Computed values

crystal; symmetry; case; method; result
RbMnCrSe2; I-4m2; transition: Curie; r²SCAN fit to orders; "mean-field estimate of the Curie point from J_ij fitted to spin-configuration energies 1840 K; θ_CW (fit to energies of magnetic configurations) -3088 K; magnon bandwidth from energy mapping 217 meV"
cubic CrMnKF₆; F4̄3m; -; r²SCAN+U fit to orders, mean field; mean-field estimate of the Curie point from J_ij fitted to spin-configuration energies 101 K